Calculated properties

| Compound | Symmetry | Case | Theory | Remark | Result |
|---|---|---|---|---|---|
| Ba3MgO4 | P6_3/mmc, #194 | - | PBEsol+D3 | doubtful: it includes the strain energy of another functional's geometry | E_mix (ref. BaO and MgO, both P63/mmc) 327.8 meV atom⁻¹ |
| SrCaZnAs2 | Cmc2_1, #36 | ε_biax = -0.8% in the (100) plane | r²SCAN | - | atomic volume 24.8 Å³/atom |
| RbAu3Si | R3m, #160 | ε_biax = +1% in the (11-20) plane | r²SCAN | - | atomic volume 23.7 Å³/atom |
| La2Te2S | R-3m, #166 | - | SCAN+rVV10 | - | atomic volume 35.4 Å³/atom |
| MgTiRuIr | F-43m | -2% biaxial strain in the (111) plane | GGA-PBEsol | - | DOS near E_F (about ±0.2 eV) 0.688 states/eV per atom; average band velocity magnitude at E_F 4.449 10⁵ m/s; E(ε) − E(0) 12.29 meV atom⁻¹; average in-plane normal stress (+ tensile, − compressive) -7.107 GPa |
| WGeSi | I4mm, #107 | - | PET-OMAD-S (machine-learned potential) | - | E_f -0.22 eV per atom |
| Mg2Sc2S2Se3 | P-3m1, #164 | - | r2SCAN+D3(BJ) | - | orientationally averaged effective hole mass (harmonic average) 0.725 mₑ |
| NiPtCuAl | Pmmm, #47 | - | HSE06 | - | calculated VBM–CBM gap 0.00 eV |
| InAt3 | C2/m, #12 | - | LDA | doubtful | electron effective mass 0.10 mₑ |
| ScBiV2O8 | I-4m2 | - | GGA-PBEsol | - | longitudinal wave velocity of the polycrystalline aggregate 6.142 km/s; polycrystalline transverse sound velocity 2.937 km/s; θ_D^el 418.8 K |
| CdSnS2 | C2/m | - | r²SCAN | - | E_f -0.56 eV per atom |
| CaGa2Se4 | Cccm, #66 | - | PET-MAD-S 1.6 (machine-learned potential) | - | VRH shear modulus G 20.40 GPa; Hill Young's modulus E_H 51.61 GPa; highest phonon frequency at q = 0 for the cell used in the calculation 291.7 cm^-1; Poisson's ratio from the Hill-averaged bulk and shear moduli 0.265; longitudinal wave velocity of the polycrystalline aggregate 3.717 km/s; polycrystalline transverse sound velocity 2.102 km/s |
| Sb2SnSe5 | P1, #1 | (001) biaxial strain, ε_∥ = -2.4%, ε_⊥ = 0 | rVV10 | without LO-TO splitting | highest phonon wavenumber at q = 0 (without LO–TO splitting) 230 cm^-1 |
| CaAu5 | F-43m, #216 | - | GGA-PBEsol | - | DOS near E_F (about ±0.4 eV) 0.348 states/eV per atom |
| Li2MgCdBiSb | Pmm2, #25 | shear strain of +1.8% between the [001] and [100] directions | r2SCANh | - | calculated min. direct gap 1.204 eV |
| PbZn4SeTe4 | R3m | - | r2SCANh | - | calculated min. direct gap 1.545 eV |